Within PBEsol, Sc7YN8 (space group Cmmm) is found to have a N(E) within ~0.4 eV of E_F of 0.041 states/eV per atom. Within LDA, AlBiSc2O6 (space group R3) is found to have a directional harmonic mean hole mass ⟨1/m_h*⟩⁻¹ of 3.282 mₑ.